Calculated properties

With r2SCAN meta-GGA, we obtain for hexagonal Mg14ZnSi (P-6m2) a main component Vzz of the EFG tensor at Zn of -0.22 ×10²¹ V/m², a Zn quadrupolar asymmetry parameter ηQ of 0.00, a magnitude of the Zn quadrupole coupling constant of 0.640 MHz, a highest pure quadrupole resonance frequency of zinc of 0.192 MHz, a main component Vzz of the EFG tensor at Si of 0.80 ×10²¹ V/m² and a Si quadrupolar asymmetry parameter ηQ of 0.00.

With r2SCAN meta-GGA, we obtain for orthorhombic Zr8FeIr3 (C222) a calculated E_gap with SO coupling of 0.00 eV.

Calculations on Ba2Ir2Ga (C2/c) with r2SCAN meta-GGA yield a reflectivity for light of wavelength 450 nm of 45 %, a reflectivity for light of wavelength 550 nm of 48 %, a reflectivity for light of wavelength 633 nm of 48 % and a reflectivity for light of wavelength 650 nm of 48 %.

Calculations on Hf(SO4)2·4H2O (Fddd) with r2SCAN+rVV10 yield a C11 of 71.6 GPa, a C12 of 58.4 GPa, a C13 of 37.8 GPa, a C22 of 210 GPa, a C23 of 75.6 GPa and a C33 of 157 GPa.

Calculations on hexagonal RbVI3 (P63cm) with r2SCAN+U+rVV10 yield a ΔHf of -1.15 eV atom⁻¹.

Calculations on monoclinic Rb2Mo(O2)4 (rubidium tetraperoxomolybdate(VI)) (P21/c) with r2SCAN meta-GGA yield a conduction-band density-of-states effective mass of 12 m_e, an effective density of states for electrons at room temperature of 1.1e+21 cm^-3, an energy distance from the lowest conduction band to the next of 0.00 eV, an effective mass of holes of 31 m_e, a mh* (DOS) of 15 m_e and an effective DOS Nv (T = 300 K) of 1.4e+21 cm^-3.

With r2SCAN meta-GGA, we obtain for orthorhombic Ca6PdZn5 (Cmmm) a bulk modulus B of 40 GPa.

Calculations on 3C-elemental silver with r2SCAN meta-GGA yield an intraband plasma frequency of 9.32 eV, an rms band velocity at the Fermi level of 14.9 ×10⁵ m/s and an electrical resistivity times electron MFP of 8.54 ×10⁻¹⁶ Ω m². In the lab, Ag (Fm-3m) shows a plasma energy of 9.2 eV (Drude plasma energy).